amorphous Hf86Si14 oxide was studied in r²SCAN (remark: a learned potential made the glass), where its static dielectric constant equals 15.9.
glassy Sn₀.₅Ga₀.₃₆Zn₀.₁₄O₁.₆₈ was studied in r²SCAN (remark: a learned potential made the glass), where its static dielectric constant equals 14.1.
amorphous Ge52Ti30Hf18 oxide was studied in r²SCAN (remark: a learned potential made the glass), where its static dielectric constant equals 11.2.
Within r²SCAN, glassy Hf₀.₄₇Si₀.₃₁Zr₀.₁₃Mg₀.₀₉O₁.₉₁ (remark: a learned potential made the glass) is found to have a static dielectric constant of 14.3.
Within r²SCAN, glassy Si₀.₈₉La₀.₁₁OxNy (N/(N+O) = 0.65) (remark: a learned potential made the glass) is found to have a static dielectric constant of 8.96.
Within r²SCAN, glassy Ge₃₈In₁₉Se₄₃ (remark: a learned potential made the glass) is found to have a static dielectric constant of 23.8.
glassy In₀.₇₈Zn₀.₂₂O₁.₃₉ was studied in r²SCAN (remark: a learned potential made the glass), where its static dielectric constant equals 15.6.
Within r²SCAN, glassy Ta₀.₆₆Zn₀.₁₇Zr₀.₁₇O₂.₁₆ (remark: a learned potential made the glass) is found to have a static dielectric constant of 19.5.
Within r²SCAN, glassy La₀.₄₅Al₀.₃₉Hf₀.₁₆O₁.₅₈ (remark: a learned potential made the glass) is found to have a static dielectric constant of 17.1.
glassy Si₀.₄₃N₀.₄₂C₀.₁₅ (2.741 g/cm3) was studied in r²SCAN (remark: a learned potential made the glass), where its static dielectric constant equals 9.69.
Within r²SCAN, glassy Sn₀.₄₉In₀.₂₉Al₀.₂₂O₁.₇₄₅ (remark: a learned potential made the glass) is found to have a static dielectric constant of 14.3.
Within r²SCAN, glassy Hf₀.₃₆Zr₀.₃₅Al₀.₂₉O₁.₈₅₅ (remark: a learned potential made the glass) is found to have a static dielectric constant of 17.2.